{"formula": "amorphous hydrogenated carbon (a-C:H) containing 36 at.% hydrogen (C96H54 model)", "case": "reaction C=C + NH3 → C(NH2)-CH of one molecule with one C=C bond, at one 1.35 Å bond picked as typical, with the attacked C bonded to 3 C, and the double bond's other C to 1 H and 2 C at angles of 120° and 124° to the bond", "xc": "PBE0-D3(BJ) on r²SCAN+rVV10 geometries", "remark": "barely checked against measurements; the glass is a bond-switching model; probably about 0.2 eV too low, to judge by coupled cluster on molecules", "transition-state energy relative to the gas-phase molecule and pristine glass [eV]": 3.31, "barrier height from the molecule's lowest-energy configuration adjacent to the bond [eV]": 3.72}